First-principles data

- RaBa3SrO(O2)4 (space group P4/nmm), (001) surface plane: HSE06, as a correction to r2SCAN electron affinity by HSE06 1.33 eV
- TlErZnS3 (space group R-3m), (0001) surface plane: HSE06, as a correction to r2SCAN+rVV10 (remark: 4f levels left out) electron affinity by HSE06 2.21 eV